{"compound": "hydroxylated α-cristobalite SiO2(101) (single silanols, 4.9 OH/nm²)", "system": "band of the umbrella of CH3 bonded to O (one mode per cell) at the reacting site after the step O-HfCl3* + MeOH → O-HfCl2(OMe)* + HCl (earlier: HfCl4 binds at O-H and loses Cl as HCl), lateral cell size 1.6 nm²", "method": "GGA-PBEsol", "remark": "such values missed their lab check in r2SCAN+rVV10; the product may have lower forms", "harm. freq. [cm-1]": 1407}